Simulation summary

Formula & Case & Method & Remark & Result \\
\hline
the reaction CH3C(CH3)NH2* → CH3C(CH3)NH* + H* on Rh(111) & - & harmonic transition-state theory on rev-vdW-DF2 & this method missed its lab check on barriers & log10 of the forward rate constant in s⁻¹ (200 °C) 1.9; log10 of the forward rate constant in s⁻¹ (300 °C) 3.8; log10 of the forward rate constant in s⁻¹ (400 °C) 5.2; log10 of the backward rate constant in s⁻¹ (300 °C, per site at unit coverages) 2.0 \\
amorphous InGaZnO4 (cooled at 3 K/ps) & In atom (bonded to 6 O at 2.12 to 2.24 Å), defect-free, quenched sample 4 & LAK on r2SCAN geometries & such values missed their lab check, which had only other elements; a learned potential made the glass & quadrupole coupling C_Q of ¹¹⁵In 101 MHz \\
(CH3)3CNH2(a) → (CH3)3CNH(a) + H(a) on the Si-terminated (110) face of Mo5Si3 & - & RPBE//rev-vdW-DF2 & - & activation barrier from the adsorbed reactant 0.99 eV; energy of the transition state relative to the gas-phase reactant 0.94 eV \\
rearranged, fluorinated (-111) surface of monoclinic ZrO2 with fluorine on it, after exchange of 1.5 oxygen atoms per square nanometer for 2 F each & 1.33 nm^2 surface supercell & r2SCAN+rVV10 & a rebuilt layer, which a real surface needn't reach; from a provisional projection & mean F-Zr ICOHP (added F bonded to 2 Zr) -3.89 eV; mean F-Zr bond order ICOBI (added F bonded to 2 Zr) 0.42 \\